[r2SCAN] Sc₄PtGa₃ (Amm2), (001) face: surface energy = 1.09 J/m²
[r²SCAN+rVV10] Zn₂GaO₃(NO₃) (P2₁/c): magnetic moment = 0.00 μB per atom
[r²SCAN+U] KFe₃O₅ (R3): formation energy = -1.63 eV per atom
[r2SCAN] Sr₃RuO₅ (Pcca): calculated band gap = 0.00 eV
[r²SCAN+rVV10] Pt₃InAs₅ (P2₁2₁2₁): magnetic moment = 0.00 μB per atom
[r2SCAN] La2Co4Cu5Ag (Cmmm): volume = 15.7 Å³ per atom
[r²SCAN+rVV10] NbTeF₂ (P2₁/m): density = 6.11 g/cm³, energy above competing phases = 32 meV/atom, cohesive energy = 4.98 eV/atom, states at Fermi level = 0.23 per eV per atom
[r2SCAN] La₃Pd₃Ge (Imm2): bulk modulus = 72 GPa
[r2SCAN] TiCrPt₆ (P6₃/mmc): formation energy = -0.62 eV per atom
[r2SCAN] Zr₂Os₃Zn (P6₃/mmc), (10-11) face: surface energy = 2.39 J/m²
[r2SCAN] CuGa₃O₅ (P6₃mc): calculated band gap = 0.00 eV
[r²SCAN+U+rVV10] CrSn₂O₆ (Pbcn): formation energy = -1.96 eV per atom
[r2SCAN] Cu₂HfO₄ (I4₁/a): density = 8.72 g/cm³, energy above competing phases = 49 meV/atom, cohesive energy = 5.67 eV/atom
[r2SCAN] D019 WCo₃: density = 13.02 g/cm³, energy above competing phases = 88 meV/atom, cohesive energy = 5.45 eV/atom, states at Fermi level = 0.67 per eV per atom
[PBEsol+DMFT at 600 K with a fixed double counting, paramagnetic] Nb2Fe (Pmmm), double counting: fixed, bands: pbesol, kelvin: 600: paramagnet's gap by DMFT = 0.0 eV, mass enhancement by DMFT = 1.66, electronic heat capacity coefficient γ by DMFT, per formula unit = 13.3 mJ/(mol K²), paramagnet's largest lasting local moment along one axis by DMFT = 0.75 μB, largest instantaneous local moment along one axis by DMFT = 1.89 μB
[r²SCAN+rVV10] CsCe(BO₃)(CO₃) (Cc): volume = 15.2 Å³ per atom
[r2SCAN] Li6LaAs3 (R-3m): volume = 17.3 Å³ per atom
[r2SCAN] Fe5Si3 (I4/mcm): lowest optical vibration at Γ = 137 cm⁻¹, highest vibration at Γ, without the longitudinal shift = 624 cm⁻¹
[r2SCAN] CuScCr4S8 (F-43m), (210) surface (remark: may be polar): surface energy = 0.81 J/m²
[HSE06] Cu₃FeGaRh₃O₉ (P3m1): calculated band gap = 1.69 eV
[r2SCAN] Sc₂VCr₂Ge₄ (Pnma): magnetic moment = 0.00 μB per atom
[r2SCAN] TlAsO₃ (R-3): formation energy = -1.25 eV per atom
[r²SCAN+rVV10] Ti₄Te₅ (C2/c): density = 6.19 g/cm³, energy above competing phases = 39 meV/atom, cohesive energy = 4.40 eV/atom, states at Fermi level = 0.35 per eV per atom
[r2SCAN] SrScO (Cmcm): volume = 26.4 Å³ per atom
[the RPA on formation and cohesion (on r²SCAN's orbitals)] WP (I4₁md): formation energy by the RPA = -0.37 eV per atom, cohesive energy by the RPA = 6.26 eV per atom
[r²SCAN+rVV10] Zr3Se5 (P-1), no spin: formation energy = -1.60 eV per atom
[r²SCAN+rVV10] W₁₅Sb₁₄ (P-3m1), no spin: formation energy = 0.10 eV per atom
[r²SCAN+rVV10] MoGe₂P₆ (P-1): calculated band gap = 0.00 eV
[r²SCAN+rVV10] PdHfSe₃ (P-3m1), no spin: density = 7.98 g/cm³, cohesive energy = 4.79 eV/atom, states at Fermi level = 0.145 per eV per atom
[r2SCAN] Zn₂O (P2₁): volume = 13.0 Å³ per atom
[r2SCAN] Mn₄NiIr₂Ga (I-4m2): magnetic moment = 0.07 μB per atom
[r2SCAN] HfO₂ (Pa-3): bulk modulus = 256 GPa; vs measured: HfO2 (PbCl2 type, Pnma): bulk modulus = 340 GPa